## Au4PdSr (space group #187), (0001) facet, top layer 3 Au, then SrPdAu and, on the other side, top layer SrPdAu, then 3 Au
r²SCAN results
mean surface energy γ: 1.08 J/m2
average isotropic surface stress (positive = tensile): 1.3 N/m

## SrBi3 (space group Pm-3m), (110) surface, ending in SrBi over 2 Bi and, on the other side, ending in 2 Bi over SrBi
r2SCAN+rVV10 results
mean surface energy γ: 0.62 J/m2
average isotropic surface stress (positive = tensile): 0.5 N/m

## K3Pt2O4 (space group Cmcm), (111) surface, ending in K over O and, on the other side, ending in K over PtO2
r²SCAN results
mean surface energy γ: 0.64 J/m2
average isotropic surface stress (positive = tensile): 0.5 N/m

## GaAg3La2 (space group #25), (111) facet, top layer 2 Ag, then 2 La and, on the other side, top layer AgGa, then 2 La
r²SCAN results
mean surface energy γ: 0.82 J/m2
average isotropic surface stress (positive = tensile): 0.8 N/m

## Zn3Sr4F14 (space group #189), (11-20) facet, top layer 2 F, then 2 F and Sr4F2 and, on the other side, top layer F, then F and 2 Zn
r²SCAN results
mean surface energy γ: 0.65 J/m2
occupied surface-state level above the bulk VBM: 0.87 eV
average isotropic surface stress (positive = tensile): 0.4 N/m

## Al6Ba2O11 (space group #58), (010) facet, top layer 2 Al, then O and, on the other side, top layer Ba, then 2 O
r²SCAN results
mean surface energy γ: 1.49 J/m2
occupied surface-state level above the bulk VBM: 0.61 eV
average isotropic surface stress (positive = tensile): -0.3 N/m

## BiGaPt2Ti2 (space group #122), (112) facet, top layer a half layer of Ti, then Ti and Pt and, on the other side, top layer a half layer of Ti, then GaBi
r²SCAN results
mean surface energy γ: 1.59 J/m2
average isotropic surface stress (positive = tensile): 0.0 N/m

## Th7Ir3 (space group P63mc), (10-11) surface, ending in Ir over 3 Th and 2 Th and, on the other side, ending in Th over Th4Ir2
r²SCAN results
mean surface energy γ: 1.32 J/m2
average isotropic surface stress (positive = tensile): 1.4 N/m

## HgGeTe (space group #156), (10-10) facet, top layer Hg, then Ge and, on the other side, top layer Te, then Ge
r2SCAN+rVV10 results
mean surface energy γ: 0.46 J/m2
average isotropic surface stress (positive = tensile): 0.5 N/m

## Ba3Ta4O12 (space group Im-3m), (310) surface, ending in BaTa2O2 over 4 O and, on the other side, ending in 4 O over Ba2Ta2O2
r²SCAN results
mean surface energy γ: 1.26 J/m2
average isotropic surface stress (positive = tensile): 2.1 N/m

## RhCo3Zr4 (space group #6), (100) facet, top layer Zr, then Co and, on the other side, top layer Zr, then Rh
r²SCAN results
mean surface energy γ: 1.84 J/m2
average isotropic surface stress (positive = tensile): 2.4 N/m

## Ca3Au3In (space group Pnma), (100) surface, ending in Ca over Ca and In and, on the other side, ending in Ca over Au
r²SCAN results
mean surface energy γ: 0.83 J/m2
average isotropic surface stress (positive = tensile): 0.2 N/m

## WTa (space group #65), (110) facet, top layer W, then Ta and, on the other side, top layer Ta, then W
r²SCAN results
mean surface energy γ: 3.41 J/m2
average isotropic surface stress (positive = tensile): 3.0 N/m

## InZr6Sc (space group #123), (101) facet, top layer ScZr, then 2 Zr and, on the other side, top layer 2 Zr, then ZrIn
r²SCAN results
mean surface energy γ: 1.81 J/m2
average isotropic surface stress (positive = tensile): 1.7 N/m

## Zn20Fe2Zr (space group #227), (111) facet, top layer Zr, then 3 Zn and, on the other side, top layer 3 Zn, then 3 Zn and 6 Zn
r²SCAN results
mean surface energy γ: 1.33 J/m2
average isotropic surface stress (positive = tensile): 1.2 N/m

## Al8Au4SrSi (space group #99), (103) facet, top layer Al, then Al and Si and, on the other side, top layer Al, then Al and Au
r²SCAN results
mean surface energy γ: 1.10 J/m2
average isotropic surface stress (positive = tensile): 0.0 N/m

## Y3ZrZn4 (space group P4/mmm), (100) surface, ending in Y3Zr over 4 Zn and, on the other side, ending in 4 Zn over Y3Zr
r²SCAN results
mean surface energy γ: 1.48 J/m2
average isotropic surface stress (positive = tensile): 1.0 N/m

## InSc2Se (space group #194), (10-11) facet, top layer Sc, then Se and, on the other side, top layer In, then Sc and Se
r²SCAN results
mean surface energy γ: 0.91 J/m2
average isotropic surface stress (positive = tensile): 0.1 N/m

## Al4HfC4 (space group #164), (0001) facet, top layer Al, then C, Al and C
r²SCAN results
mean surface energy γ: 1.19 J/m2
average isotropic surface stress (positive = tensile): 2.6 N/m

## Zn2NiO4 (space group Imma), (011) surface, ending in 2 O (out of 3 O) over Zn and, on the other side, ending in O (out of 3 O) over O, Zn2Ni, O, 3 O and Zn
r²SCAN results
mean surface energy γ: 1.58 J/m2
average isotropic surface stress (positive = tensile): 1.8 N/m

## ZrMg7 (space group #139), (103) facet, top layer Mg, then Mg and Mg
r²SCAN results
mean surface energy γ: 1.09 J/m2
average isotropic surface stress (positive = tensile): 0.3 N/m

## Cr4MnCuSe8 (space group #216), (111) facet, top layer Cr, then Cu and, on the other side, top layer Mn, then 4 Se
r²SCAN results
mean surface energy γ: 0.69 J/m2
average isotropic surface stress (positive = tensile): 0.2 N/m

## CeAuCd (space group P-62m), (10-11) surface, ending in Cd over Ce and, on the other side, ending in Ce over Cd
r²SCAN results
mean surface energy γ: 0.97 J/m2
average isotropic surface stress (positive = tensile): 0.7 N/m

## CrMnZnS4 (space group #74), (101) facet, top layer Mn, then Zn and, on the other side, top layer Zn, then 4 S
r²SCAN results
mean surface energy γ: 0.74 J/m2
average isotropic surface stress (positive = tensile): -0.4 N/m